We ran r²SCAN on an ordered alloy with Os substituting for 1 of 16 Cu atoms in copper (space group #225) (Cu15Os, no net charge, symmetry Im-3m, stretched along [110], other stresses zero) (remark: run without spin, though a magnetic state lies lower at the highest stress) and found that its volume change (at 10% tensile strain) is 1.0 %. We ran r²SCAN on GeTe (space group R3m) (polar rhombohedral structure, in biaxial tension in (10-10), equal strains in the plane, free along its normal) (remark: past the first instability in r2SCAN) and found that its volume change (at 18% biaxial strain) is 22.8 %, its volume change (at 20% biaxial strain) is 24.8 % and its volume change (at 22% biaxial strain) is 26.8 %. We ran r²SCAN on ruthenia (space group #136) (rutile-type structure, uniaxial tension along [001], other stresses relaxed) and found that its volume change (at 1% tensile strain) is 0.3 %, its volume change (at 2.5% tensile strain) is 0.8 %, its volume change (at 5% tensile strain) is 1.8 %, its volume change (at 7.5% tensile strain) is 3.0 %, its volume change (at 10% tensile strain) is 4.3 % and its volume change (at 12.5% tensile strain) is 5.6 %. When an ordered alloy with Ta on 1 of 16 W sites in W (space group Im-3m) (neutral W15Ta cell of symmetry Pm-3m, in tension along [100], other stresses relaxed) is calculated with r²SCAN, the volume change (at 15% tensile strain) is 5.3 %, the volume change (at 17.5% tensile strain) is 5.7 %, the volume change (at 18.8% tensile strain) is 5.8 % and the volume change (at 20% tensile strain) is 5.8 %.